3C-SiC in F-43m, Cl on C's site, charge +2, 1 unpaired electron, no free-carrier scattering; PBEsol (partly with r²SCAN force constants) + T-matrix and Boltzmann transport (remark: the same calculation in r2SCAN missed its lab check on dopants that give free carriers; the defect's scattering is probably a little low; leaves out scattering by the defect's spin or reorientation; may not be converged in the phonon mesh; from a small supercell, whose images affect the defect strongly); defect concentration for a 10% reduction in lattice thermal conductivity at 300 K: 3.9e+18 per cm³; defect concentration for a 50% reduction in lattice thermal conductivity at 300 K: 8e+19 per cm³